{"formula": "tetragonal BaO3Ti", "sg": "P4mm, No. 99", "case": "Ni on the Ba site, growth conditions chosen to minimise the dopant's formation energy, chemical potentials of -1.31 eV (Ni) and -5.78 eV (Ba) referenced to the elements", "xc": "r²SCAN with HSE06 band edges", "remark": "the perfect host is probably unstable at 0 K; a lower state may be missing; not checked against measurements", "E_form at the VBM (q = -2) [eV]": 8.54}